First-principles data

Within rev-vdW-DF2, InI3 adsorbate on the clean (111) surface of copper (associative (non-dissociative) adsorption at 1.14 nm⁻²) (remark: partly dissociated, with a bond stretched by over 18%; at best metastable, as a reacted form is lower in r2SCAN+rVV10) is found to have a shortest I-Cu bond length between adsorbate and surface of 2.75 Å.